First-principles data

Within PET-OMAD-S (machine-learned potential), PbSiC<sub>2</sub>(11-20) surface in R3m (t<sub>film</sub> = 6.8 Å) is found to have a surface energy γ of 0.39 J/m^2.